We ran DFT-r2SCAN on a neutral vacancy on the Mn sublattice in hexagonal Zr5MnSb3 (space group P-62m) (Mn-rich) and found that its formation enthalpy is 0.24 eV. When a neutral vacancy on the O sublattice in rhombohedral LuBiO3 (space group R3c) (O-rich) is calculated with DFT-r2SCAN, the formation energy before geometry optimization is 5.20 eV and the net magnetic moment change Δμ is 0.0 μB. We ran DFT-r2SCAN on rocksalt TbN (100) (TbN-terminated, with TbN beneath) and found that its surface relaxation Δz of the outer Tb atoms (relative to the slab center, outward positive) is -0.07 Å and its surface relaxation Δz of the outer N atoms (relative to the slab center, outward positive) is -0.12 Å. When the (0001) surface of SrC18 (space group P-62m) (ending in half a plane of Sr over 6 C) is calculated with r²SCAN+rVV10, the surface relaxation Δz of the outer Sr atoms (relative to the slab center, outward positive) is -0.01 Å. When a neutral vacancy on the Ga sublattice in orthorhombic ZnGaAlO4 (space group Imma) (Ga-rich) is calculated with DFT-r2SCAN, the formation energy before geometry optimization is 10.33 eV and the net magnetic moment change Δμ is 3 μB. We ran DFT-r2SCAN on the (10-10) surface of TiP (space group P63/mmc) (ending in P (out of Ti2P) over 2 Ti (out of Ti2P) and 2 P) and found that its tensile surface stress τ averaged over in-plane directions is 0.9 N/m. When S incorporated on the N sublattice neighboring a vacancy on the Ga sublattice in wurtzite GaN (space group P6_3mc) is calculated with DFT-r2SCAN (remark: S_N–v_Ga can rearrange into a lower defect), the binding energy of the complex (positive means attraction) for S_N^+ + V_Ga^0 → (S_N–V_Ga)^+ is 1.84 eV, the binding energy of the complex (positive means attraction) for S_N^+ + V_Ga^- → (S_N–V_Ga)^0 is 2.19 eV, the binding energy of the complex (positive means attraction) for S_N^+ + V_Ga^2- → (S_N–V_Ga)^- is 2.56 eV and the binding energy of the complex (positive means attraction) for S_N^+ + V_Ga^3- → (S_N–V_Ga)^2- is 2.91 eV. We ran RPA+ on HSE06's orbitals on interstitial Mn diffusion in zincblende ZnS (charge state +2, unpaired electrons: 5) (remark: this method missed its lab check) and found that its E_mig for diffusion in three dimensions is 0.87 eV. When Cl incorporated on the S sublattice in tetragonal SrLa2S2F4 (space group I4/mmm) (in the growth that favours it most) is calculated with r²SCAN with HSE06 band edges (remark: further charges may be stable), the formation energy (EF = Eg/2) is -1.00 eV. We ran r²SCAN+U on Tutton's salt Cs2Fe(SO4)2·6H2O (10-2) (terminated by a half-occupied layer of H, with a half-occupied layer of H and H beneath, from the bulk band edges) and found that its ionization potential is 4.52 eV. When monoclinic Sr3Cu2Ga4 (20-1) (space group C2/m) (terminated by a half-occupied layer of Sr, with Cu beneath) is calculated with DFT-r2SCAN, the tensile surface stress τ averaged over in-plane directions is -0.2 N/m. We ran r²SCAN with HSE06 band edges on a H interstitial defect in orthorhombic CuAlSeS (space group I2_12_12_1) and found that its zero-phonon line for electron capture in charge state 0 is 1.50 eV, its Franck–Condon relaxation energy on electron trapping by the 0 charge state is 0.80 eV, its PL peak position for radiative electron capture by the 0 charge state is 0.69 eV and its full width at half maximum of the emission band at room temperature for electron capture at charge 0 is 0.53 eV.